Calculations on a 2D sheet of MoSe4W (+1% in-plane biaxial strain) with Stillinger-Weber (force field) yield an energy relative to the unstrained cell of 2.782 meV/atom and a mean in-plane stress, positive in tension of 1.392 N/m.

With r²SCAN+D3(BJ)-ATM, we obtain for Mo4Se5Te3 in Pm (-1% biaxial strain in the (001) plane) a lowest optical phonon at the zone centre (negative if imaginary) of 22.21 cm⁻¹.

Calculations on FeGeSn in No. 46 (ferromagnetic) with PBE+D2 yield a density of states within about 0.4 eV of the Fermi level of 0.596 states/eV per atom, a spin polarisation near the Fermi level of -23.65 % and a largest spin moment on one atom of 1.679 μB.

Calculations on Mg3N in No. 182 with AM05 yield a density of states within about 0.2 eV of the Fermi level of 0.426 states/eV per atom.

With r²SCAN+rVV10, we obtain for BNT in No. 123 (remark: doubtful) a hole mass (harmonic mean over directions) of 1.446 m_e.

With RPBE, we obtain for Sc3InN4 in Pm-3m (on the lattice of Sc3TiN4) (remark: without LO-TO splitting) a highest zone-center phonon frequency of 575 cm-1.

Calculations on MgO6Sn2Zn in No. 146 (-1% (0001) biaxial strain) with PET-OMat-S (machine-learned potential) yield a volume of 11.7 Å³/atom.

Calculations on AuPt in No. 187 with r²SCAN yield a bulk modulus of 207 GPa.

With LDA, we obtain for AlCsO4Si in No. 1 a calculated band gap of 4.21 eV.

With PBEsol, we obtain for ZnSn3 in P63/mmc a formation energy of 0.09 eV/atom.

Calculations on Zr2HfN3 in P-3m1 with PBEsol yield a density of 9.560 g/cm³, a mean distance to the nearest neighbour of 2.254 Å, a lattice constant a of 3.203 Å, a lattice constant c of 7.879 Å and a mean distance from the Hf site to its 6 nearest neighbours of 2.243 Å.

With LDA, we obtain for HgTe2Zn in No. 115 (+1.5% equibiaxial strain in (001), other strain components zero) an energy relative to the unstrained cell of 4.713 meV/atom and a mean in-plane stress, positive in tension of 1.577 GPa.